{"compound": "CO₂ on fluorinated m-HfO₂(001) (7.6 bridging F/nm²)", "system": "intact molecule, surface coverage 0.95 nm^-2", "method": "r2SCAN+rVV10", "remark": "one of several forms of this termination; the surface is metastable, as it has a lower form", "shortest bond from adsorbate O to surface Hf [Å]": 2.43, "largest change in C-O bond length on adsorption [Å]": 0.013}
{"compound": "clean Ge(001)-2x1", "system": "reaction Ge2H6(g) → Ge2H5* + H* (dissociative adsorption) at neighbouring atoms of two dimers in one row (bare Ge and bare Ge), lateral cell area of 2.56 nm²", "method": "r2SCAN+rVV10", "Ge-Ge distance at the transition state (a bond that the reaction forms) [Å]": 2.91, "H-Ge distance at the transition state (a bond that the reaction forms) [Å]": 1.82, "Ge-H distance at the transition state (a bond that the reaction breaks) [Å]": 1.77, "lower bound on the transition state's imaginary frequency [cm-1]": 170}
{"compound": "single gas-phase pair of neutral O and Ar atoms", "system": "screened-to-unscreened ratio of the internuclear potential, for the lowest state found", "method": "scalar-relativistic r2SCAN", "remark": "not checked against measurements", "screening function (0.1 Å apart)": 0.515, "screening function (0.125 Å apart)": 0.452, "screening function (0.15 Å apart)": 0.401, "screening function (0.2 Å apart)": 0.318, "screening function (0.25 Å apart)": 0.251, "screening function (0.3 Å apart)": 0.200}
{"compound": "interstitial carbon near the interfaces of SiO₂ on the polar basal faces of 4H-SiC", "system": "3.3 Å into the amorphous SiO2 from interface 1, the Si face, (0001), of 4H-SiC against SiO2, bonded to 1 O + 1 Si at charge +2, bonded to 1 O + 2 Si at charge -2", "method": "r2SCAN", "remark": "one site in one model; includes a wider rearrangement of the stack; the same calculation in HSE06 missed its lab check", "transition level above valence band of 4H-SiC (+1/0) [eV]": 0.14, "transition level above valence band of 4H-SiC (0/-1) [eV]": 2.14}
{"compound": "aqueous [In(C₂H₇NO)(H₂O)₄]³⁺ ion", "system": "octahedral, singlet, ligand bound by 1 alcohol OH and 1 amine N, protonated at coordinated alcohol O; ligand, in any protonation state: ethanolamine", "method": "B3LYP-D4/C-PCM with no outer waters", "bond length from In to the ligand's amine N [Å]": 2.215, "bond length from In to the ligand's alcohol OH [Å]": 2.248, "shortest bond length from In to water [Å]": 2.195, "longest bond length from In to water [Å]": 2.222}
{"compound": "amorphous Ga-Zn-O with Ga:Zn = 2:1", "system": "Ga atom (neighbours O at 1.80, 1.81, 1.83 and 1.89 Å; nearest metal Zn at 3.00 Å; 4.66 Å from the defect) at an O vacancy holding one H (charge 0; as H on metal; the missing O was bonded to 3 Ga; nearest metals Ga at 1.6 Å, Ga at 2.1 Å, Ga at 2.1 Å, Zn at 3.4 Å and Ga at 3.5 Å)", "method": "r2SCAN", "remark": "a learned potential made the glass; this form is never the stable one in HSE06", "net s spin on the atom (in its PAW sphere) [electrons]": 0.003, "net p spin on the atom (in its PAW sphere) [electrons]": 0.005, "net d spin on the atom (in its PAW sphere) [electrons]": 0.001}
{"compound": "single gas-phase pair of neutral H and Mo atoms", "system": "positive sign corresponds to δ+ on Mo, lowest electronic state obtained", "method": "scalar-relativistic r2SCAN", "dipole moment (0.6 Å apart) [D]": 0.49, "dipole moment (0.7 Å apart) [D]": 0.60, "dipole moment (0.8 Å apart) [D]": 0.71, "dipole moment (0.9 Å apart) [D]": 0.85, "dipole moment (1 Å apart) [D]": 1.00, "dipole moment (1.1 Å apart) [D]": 1.16}
{"compound": "GaN", "system": "vacancy on the N sublattice, charge state +1, free-carrier scattering neglected, directionally averaged", "method": "r2SCAN + T-matrix and Boltzmann transport", "remark": "this method missed its lab check on dopants that give free carriers; the defect's scattering is probably a little low; a lower structure may have been missed; this charge state may not be the stable one", "threshold defect concentration (lowering the lattice thermal conductivity at 300 K by 10%) [cm⁻³]": 2.9e+18, "threshold defect concentration (lowering the lattice thermal conductivity at 300 K by 50%) [cm⁻³]": 5.1e+19}
{"compound": "the second transition state in the aqueous cleavage of the Ge-H bond of GeH(GeH3)(OH)-H (a cluster model of germanium) by OH⁻", "system": "3 further explicit waters, etchant at 1 mol/L, associative path; at this point: Ge-H breaks", "method": "ωB97M-V/SMD//B3LYP-D4", "Ge-H Wiberg bond order (bond to the leaving group)": 0.14, "intrinsic atomic orbital charge on the central Ge [e]": 0.98, "intrinsic atomic orbital charge on the leaving H [e]": -0.64}
{"compound": "wurtzite Al₀.₆₇Sc₀.₃₃N doped with 8.33% Ga on the cation sites", "system": "(0001) film, 0% epitaxial strain, one Al₂₈Sc₁₆Ga₄N₄₈ SQS supercell, single-domain state", "method": "LDA", "remark": "the same calculation in r2SCAN+rVV10 missed its lab check", "piezoelectric constant d33,f of a clamped film (along its normal) [pm/V]": 14.43}
{"compound": "bare NiSi (010) substrate (Pnma axes, b < a, c)", "system": "O atom (bonded to C, and to Si of the surface) of intact adsorbed COS, adsorbate coverage of 0.89 per nm²", "method": "r2SCAN on r2SCAN+rVV10 geometries", "remark": "the thin slab distorts; the surface is metastable, as it has a lower form", "Bader charge of O (ground state) [e]": -1.34, "Bader charge of O (with the core hole, counting its charge) [e]": -0.84, "adsorbate's gain of Bader electrons with the core hole (which overstates the charge transfer)": 0.76}
{"compound": "atomic F adsorbate/Mo(110) system", "method": "r2SCAN+rVV10//rev-vdW-DF2", "remark": "the same calculation in rev-vdW-DF2 missed its lab check on binding energies", "harmonic free energy of adsorption at 10 Pa (200 °C) [eV]": -4.13, "harmonic free energy of adsorption at 10 Pa (300 °C) [eV]": -3.92, "harmonic free energy of adsorption at 10 Pa (400 °C) [eV]": -3.71}
{"compound": "a shorted capacitor of wurtzite Zn0.67Mg0.33O (0001) between Ti-ended TiN(111) electrodes", "system": "8 cation planes thick, ordered alloy with zigzag chains of the rarer cation, rock-salt TiN strained to fit the film, single domain", "method": "PBEsol with a finer k-mesh on r2SCAN+rVV10 geometries", "remark": "the same calculation in r2SCAN+rVV10 missed its lab check; the electrode is strained by up to 6.1%; an interface reacted; carriers spilled into the film in r2SCAN+rVV10, so barriers and fields reflect a pinned band edge, not the interface; includes any change in the interface's bonding", "change in the electron barrier on polarization switching (pointing away from the electrode minus toward it) [eV]": -1.31}
{"compound": "orthorhombic (Pca2_1) Hf₀.₅Zr₀.₅O₂(001) ferroelectric capacitor with C-terminated TaC(111) electrodes at zero bias", "system": "8 cation planes thick, ordered alloy, rock-salt TaC strained to fit the film, single domain, polarization counted from cubic fluorite, at the interface that the polarization points toward", "method": "r2SCAN+rVV10", "remark": "not checked against measurements; an electrode reconstructed; an interface reacted; the film reconstructed here", "areal density of contacts from the film's O to the electrode's C [per nm²]": 2.5, "shortest length of contacts from the film's O to the electrode's C [Å]": 1.37, "mean length of contacts from the film's O to the electrode's C [Å]": 1.37, "areal density of contacts from the film's O to the electrode's Ta [per nm²]": 7.6, "shortest length of contacts from the film's O to the electrode's Ta [Å]": 2.06, "mean length of contacts from the film's O to the electrode's Ta [Å]": 2.09}
{"compound": "InGaZnO₄ in the amorphous phase", "system": "O atom (bonded to 3 In; 3.42 Å from the defect) at interstitial H (charge -1; as a hydroxyl; nearest metals In at 2.5 Å, In at 2.5 Å, In at 2.6 Å, Zn at 2.9 Å and Ga at 3.1 Å)", "method": "r2SCAN", "remark": "such values missed their lab check; a learned potential made the glass; metals trap two of the electrons, and in HSE06 such forms are almost never as stable as charge +1; includes a lasting rearrangement of the glass", "quadrupole coupling C_Q of ¹⁷O [MHz]": 5.15, "field-gradient asymmetry η": 0.31}
{"compound": "Al(CH₃)I₂* → Al(CH₃)I* + I* on Cu(111)", "method": "RPBE//rev-vdW-DF2", "remark": "this method puts whole depositions too far uphill; a bond is so stretched that an adsorbate may be little more than its pieces", "reaction energy (each species adsorbed separately) [eV]": -0.01}